orthorhombic perovskite strontium molybdate(IV) (Imma), +0.75% [001] uniaxial strain by r2SCAN -> atomic volume 12.6 Å³/atom
YbRu2O4 (P2/m) by PBEsol -> enthalpy of formation -1.37 eV atom⁻¹
In2Al2NAs3 (Cmmm) by PBEsol (remark: doubtful) -> Im(ñ) at 589 nm 2.749
Co4PdNi (Amm2) by EAM (force field) -> G_Hill 56.37 GPa, Young's modulus (Voigt–Reuss–Hill average) 152.7 GPa, VRH Poisson's ratio 0.354, longitudinal wave velocity of the polycrystalline aggregate 5.161 km/s, transverse elastic wave velocity in the polycrystal 2.451 km/s, θD from the mean sound velocity 360.3 K